Calculated properties

Compound	Symmetry	System	Theory	Remark	Result
rhombohedral HgGa4Sb4Te	R3m	-2% uniaxial strain along [11-20]	r2SCAN	-	energy relative to the unstrained cell 2.937 meV/atom; uniaxial stress, positive in tension -1.591 GPa
trigonal AsSeCl	P3m1	+1.5% biaxial strain in the (0001) plane	rVV10	-	energy relative to the unstrained cell 3.125 meV/atom; mean in-plane stress, positive in tension 1.327 GPa
α-Bi2SeO5	Aem2	+0.8% biaxial strain in the (100) plane	r2SCAN+D3(BJ)	-	energy relative to the unstrained cell 0.672 meV/atom; mean in-plane stress, positive in tension 0.824 GPa
tetragonal Ca4ZnO5	I4	+1.8% shear strain between [001] and [110]	MACE-MPA-0+D3(BJ) (machine-learned potential)	-	energy relative to the unstrained cell 0.913 meV/atom; shear stress 1.254 GPa
InGaSb2	P-4m2	+5.4% shear strain between [110] and [001]	r2SCAN+D3(BJ)+SOC	-	energy relative to the unstrained cell 9.451 meV/atom; shear stress 1.813 GPa
cubic Be3HgTe4	P-43m	+3% biaxial strain in the (110) plane, other dimensions held	PET-OMAD-S (machine-learned potential)	-	energy relative to the unstrained cell 16.85 meV/atom; mean in-plane stress, positive in tension 3.402 GPa
monoclinic SnPb4SeTe4	C2/m	+1% uniaxial strain along [001]	MACE-MPA-0 (machine-learned potential)	-	energy relative to the unstrained cell 0.365 meV/atom; uniaxial stress, positive in tension 0.352 GPa
orthorhombic potassium niobate (KNbO3)	Amm2	+1.12% shear strain between [001] and [100]	PET-MAD-S 1.6 (machine-learned potential)	-	energy relative to the unstrained cell 0.187 meV/atom; shear stress 0.673 GPa
rhombohedral YWN3	R3c	-1% uniaxial strain along [11-20]	PBEsol	-	energy relative to the unstrained cell 0.642 meV/atom; uniaxial stress, positive in tension -1.848 GPa
B2 NiMn	-	+1.6% uniaxial strain along [110], other dimensions held	MEAM (force field)	-	energy relative to the unstrained cell 2.102 meV/atom; uniaxial stress, positive in tension 3.549 GPa
orthorhombic Bi2OS2	Ibam	+3% shear strain between [100] and [001]	PET-OMAD-S+D3(BJ) (machine-learned potential)	-	energy relative to the unstrained cell 1.528 meV/atom; shear stress 0.802 GPa
LiI	P-3m1	+1% uniaxial strain along [1-100], other dimensions held	vdW-DF2	-	energy relative to the unstrained cell 0.182 meV/atom; uniaxial stress, positive in tension 0.214 GPa
rhombohedral Sn2Ge2SSe3	R3m	+1.5% uniaxial strain along [11-20]	PBEsol	doubtful: it relaxed to a cell whose proportions differ from the given one's by over 8%	energy relative to the unstrained cell 1.062 meV/atom; uniaxial stress, positive in tension 0.994 GPa
tetragonal PoGa2S4	I4/m	+1.2% biaxial strain in the (001) plane	vdW-DF-cx	-	energy relative to the unstrained cell 0.732 meV/atom; mean in-plane stress, positive in tension 0.568 GPa
LaScIn2O6	R-3	+1.6% uniaxial strain along [11-20]	SevenNet-l3i5+D3(BJ) (machine-learned potential)	-	energy relative to the unstrained cell 1.916 meV/atom; uniaxial stress, positive in tension 2.538 GPa
tetragonal In4SbPBi2	I-4	+3% biaxial strain in the (001) plane	r2SCAN	-	energy relative to the unstrained cell 10.61 meV/atom; mean in-plane stress, positive in tension 1.610 GPa
rhombohedral MgBeZn2Te4	R3m	-2.4% biaxial strain in the (10-10) plane	MACE-MPA-0 (machine-learned potential)	-	energy relative to the unstrained cell 9.103 meV/atom; mean in-plane stress, positive in tension -2.106 GPa
monoclinic Sr2CAs2ClBr	Cm	-1% uniaxial strain along [010]	PBEsol	-	energy relative to the unstrained cell 0.173 meV/atom; uniaxial stress, positive in tension -0.194 GPa
BiSbSTe2	Cm	+2% uniaxial strain along [010]	rVV10	-	energy relative to the unstrained cell 2.043 meV/atom; uniaxial stress, positive in tension 1.017 GPa
trigonal ordered AlAs0.5Sb0.5	P3m1	-0.5% biaxial strain in the (0001) plane	r2SCAN+rVV10	-	energy relative to the unstrained cell 0.613 meV/atom; mean in-plane stress, positive in tension -0.748 GPa
LiTlS	P3m1	+2.25% shear strain between [0001] and [1-100]	PBEsol	-	energy relative to the unstrained cell 0.176 meV/atom; shear stress 0.111 GPa
Cu2InGaSe4	I-4	-1% uniaxial strain along [110]	PBEsol	-	energy relative to the unstrained cell 0.503 meV/atom; uniaxial stress, positive in tension -0.718 GPa
CrMn2Ga	Fm-3m	+1.2% biaxial strain in the (001) plane	PET-OMat-S (machine-learned potential)	-	energy relative to the unstrained cell 2.252 meV/atom; mean in-plane stress, positive in tension 2.542 GPa
rhombohedral AlZn3	R-3m	+3% biaxial strain in the (0001) plane	r2SCAN	doubtful: the k-mesh, or the interpolation on it, may be too coarse	energy relative to the unstrained cell 7.933 meV/atom; mean in-plane stress, positive in tension 1.669 GPa